First-principles data

Task: estimate the DSH result for C2H9N4Te4P (space group Cc) (P = 2.5 GPa).
Answer: theoretical bandgap 2.1 eV

Q: What does HISS give for Mn3FeCo2Ni6 (space group Pmm2) (-1% biaxial strain in the (001) plane)?
A: The theoretical bandgap is 0.0 eV.